cubic yttrium(III) oxide [No. 206], complex formed by a substitutional zirconium impurity at the yttrium site and hydrogen at an interstitial site, charge -1, spin 1/2, on the Y site with 6 O at a mean 2.28 Å, about C1 symmetry, nucleus: Y with 6 O at 2.25 to 2.35 Å, 3.78 Å from the atom with the most spin by DD-PBE0 on HSE06 geometries (remark: hardly checked against measurements for such a metal; the isotropic part lacks core polarization) -> isotropic part of the ⁸⁹Y hyperfine tensor -3.45 MHz, A_dip(⁸⁹Y) (A∥ = A_iso + 2A_dip) -1.41 MHz
m-zirconium oxide, complex formed by a substitutional tantalum impurity at the zirconium site and a substitutional yttrium impurity at the zirconium site, charge -1, spin 1/2, about C1 symmetry, nucleus: Y with 7 O at 2.18 to 2.37 Å, part of the defect, 3.34 Å from the atom with the most spin by DD-PBE0 on HSE06 geometries (remark: hardly checked against measurements for such a metal; the isotropic part lacks core polarization) -> isotropic part of the ⁸⁹Y hyperfine tensor -1.10 MHz, A_dip(⁸⁹Y) (A∥ = A_iso + 2A_dip) -0.16 MHz